a free-standing (10-11) film of 6 cation layers cut from hexagonal (P-3m1) La2O3, indexed on a 3.9 × 3.9 × 6.1 Å cell, 2×1 cell, with 3 H2O taken up on each face per 55 Å² cell by LDA on r2SCAN+rVV10 geometries (remark: not checked against measurements) → relative energy with respect to bulk hexagonal P-3m1 and gas-phase H2O at 0 K -131.1 meV per cation